DFT results

Task: estimate the GGA-PBEsol result for BaRh2Si2 (I4/mmm).
Answer: volume per atom 20 Å^3/atom